First-principles data

Crystal	Space group	Method	Result
Cr4CuAgSe8	F-43m, cubic	r²SCAN	net magnetization 0.8 μB per atom
Pd8Cu2Sn	C2/m	r²SCAN	nearest-neighbour Pd–Cu distance 2.62 Å; nearest-neighbour Pd–Sn distance 2.72 Å
C9H7NO4Zn	C2/c, monoclinic	r2SCAN+rVV10	C 2p orbital occupancy per atom 2.6; occupied C 2p band center relative to the valence band maximum -4.83 eV; O 2p orbital occupancy per atom 4.8; occupied O 2p band center relative to the valence band maximum -3.06 eV
SrCu2S2	I4/mmm	r²SCAN	ΔEf -1.1 eV atom⁻¹